Computed values

Calculations on the gas-phase reaction CH3CH2SH + cyclo[OSiH2OSiH2OSiH2] → CH3CH2SSiH2OSiH2OSiH2OH (second reactant: a molecular model of a siloxane ring of three Si; surface modeled: silica) with r2SCAN-D4//ωB97X-D3(BJ) (remark: not checked against measurements) yield a reaction enthalpy at 298 K of 17.1 kJ/mol.
With PW6B95-D3(BJ)//ωB97X-D3(BJ), we obtain for the gas-phase ligand-exchange reaction BCl3 + Al(CH3)3 → BCl2CH3 + Al(CH3)2Cl (remark: not checked against measurements) a reaction enthalpy at 298 K of -113.2 kJ/mol.
With ωB97M-V//ωB97X-D3(BJ), we obtain for the gas-phase ligand exchange Pt(CH2CHCH2)2 + Al(CH3)3 → Pt(CH2CHCH2)(CH3) + Al(CH2CHCH2)(CH3)2 (remark: not checked against measurements) a reaction enthalpy at 298 K of 118.4 kJ/mol, a Gibbs energy of reaction at 100 °C and 1 bar of 104.9 kJ/mol, a Gibbs energy of reaction at 200 °C and 1 bar of 100.9 kJ/mol, a Gibbs energy of reaction at 300 °C and 1 bar of 96.8 kJ/mol and a Gibbs energy of reaction at 400 °C and 1 bar of 92.6 kJ/mol.
With PBE0-D3(BJ)//ωB97X-D3(BJ), we obtain for the gas-phase ligand-exchange reaction MoF5 + SiH2Cl2 → MoClF4 + SiH2ClF (remark: not checked against measurements) a reaction enthalpy at 298 K of -45.3 kJ/mol.
With ωB97M-V//ωB97X-D3(BJ) (ωB97X-V for some structures), we obtain for the gas-phase reaction MoOF4 + Si(NH2)4 → Mo(NHSi(NH2)3)(OH)F4 (second reactant: a molecular model of an amino group; surface modeled: silicon nitride) (remark: not checked against measurements; a species has a lower, rearranged form) a reaction enthalpy at 298 K of 41.5 kJ/mol, a Gibbs energy of reaction at 100 °C and 1 bar of 103.4 kJ/mol, a Gibbs energy of reaction at 200 °C and 1 bar of 121.0 kJ/mol, a Gibbs energy of reaction at 300 °C and 1 bar of 138.6 kJ/mol and a Gibbs energy of reaction at 400 °C and 1 bar of 156.1 kJ/mol.
With r2SCAN+rVV10//PBE0-D3(BJ), we obtain for the gas-phase reaction MoO2F2 → MoOF2 + O (remark: not checked against measurements) a reaction enthalpy at 298 K of 656.5 kJ/mol.
Calculations on the gas-phase reaction ZnMe(NHMe) → ZnHMe + HN=CH2 with CCSD(T)//PBE0-D3(BJ) (remark: not checked against measurements) yield a reaction enthalpy at 298 K of 120.3 kJ/mol.
Calculations on the gas-phase oxidative addition RhH(CO)3 + H2 → RhH3(CO)3 with r2SCAN-D4//ωB97X-D3(BJ) (remark: the same calculation in ωB97M-V missed its lab check on transition metals' reaction enthalpies) yield a reaction enthalpy at 298 K of -27.9 kJ/mol.
With r2SCAN-D4//PBE0-D3(BJ), we obtain for the gas-phase reaction SiH3Cl + H2O → SiH2Cl(OH) + H2 a reaction enthalpy at 298 K of -94.7 kJ/mol.
Calculations on the gas-phase ligand exchange SiH3N(CH3)2 + Al(C2H5)3 → SiH3CH2CH3 + Al(N(CH3)2)(C2H5)2 with ωB97M-V//ωB97X-D3(BJ) (remark: not checked against measurements) yield a reaction enthalpy at 298 K of -52.0 kJ/mol, a Gibbs energy of reaction at 100 °C and 1 bar of -51.0 kJ/mol, a Gibbs energy of reaction at 200 °C and 1 bar of -51.2 kJ/mol, a Gibbs energy of reaction at 300 °C and 1 bar of -51.4 kJ/mol and a Gibbs energy of reaction at 400 °C and 1 bar of -51.7 kJ/mol.
With CCSD(T)//PBE0-D3(BJ), we obtain for the gas-phase reaction ZrCl3(NEtMe) → ZrHCl3 + MeN=CHMe (remark: not checked against measurements) a reaction enthalpy at 298 K of 219.5 kJ/mol.
With ωB97M-V//PBE0-D3(BJ), we obtain for the gas-phase reaction BiH2(OEt) → BiH3 + MeCHO (remark: not checked against measurements) a reaction enthalpy at 298 K of 55.2 kJ/mol, a Gibbs energy of reaction at 298 K and 1 bar of 9 kJ/mol, a Gibbs energy of reaction at 500 K and 1 bar of -24 kJ/mol and a Gibbs energy of reaction at 700 K and 1 bar of -56 kJ/mol.
Calculations on the gas-phase reaction Ir(EtCp)(CO)2 + NH3 → Ir(NH2)(CO)2 + EtCpH with ωB97M(2)//PBE0-D3(BJ) (remark: not checked against measurements) yield a reaction enthalpy at 298 K of 182.0 kJ/mol.
Calculations on the gas-phase reaction PH2(OSiMe3) → PH + SiMe3(OH) with PBE0-D3(BJ) (remark: not checked against measurements) yield a reaction enthalpy at 298 K of 212.3 kJ/mol and a reaction entropy at 298 K and 1 bar of 150 J/(mol K).
With PBE0-D3(BJ)//ωB97X-D3(BJ), we obtain for the gas-phase reaction SiCl(CH3)3 + SiH(OSiH3)3 → SiH(CH3)3 + SiCl(OSiH3)3 (second reactant: a molecular model of a hydride; surface modeled: silica) (remark: not checked against measurements) a reaction enthalpy at 298 K of 10.2 kJ/mol.
Calculations on the gas-phase ligand exchange Pt(CH3)2(cod) + BH3 → PtH(CH3)(cod) + BH2CH3 (cod: 1,5-cyclooctadiene) with r2SCAN-D4//ωB97X-D3(BJ) (remark: not checked against measurements) yield a reaction enthalpy at 298 K of -53.7 kJ/mol.